Calculated properties

Task: estimate the the study of doping limits (r²SCAN, against HSE06's band edges) result for RbP₃O₈ in P3̄, No. 147.
Answer: depth of the n-type pinning level below the bottom of the conduction band 2.73 eV and p-type dopability limit above the valence band edge 0.82 eV

Q: What does the study of doping limits (r²SCAN+rVV10, against HSE06's band edges) give for Cu₂HgSnSe₂S₂ in C2, No. 5?
A: The depth of the n-type pinning level below the bottom of the conduction band is 0.06 eV and the p-type dopability limit above the valence band edge is -0.02 eV.

Q: What does the study of doping limits (r²SCAN+rVV10, against HSE06's band edges) give for GeSiSe₃ in C2/m, No. 12?
A: The depth of the n-type pinning level below the bottom of the conduction band is 0.55 eV.

Task: estimate the the study of doping limits (r²SCAN, against HSE06's band edges) result for YZnAsO in P4/nmm, No. 129.
Answer: depth of the n-type pinning level below the bottom of the conduction band 0.88 eV, p-type dopability limit above the valence band edge -0.56 eV and lesser of the p-type doping limit above EV and the n-type doping limit below EC -0.56 eV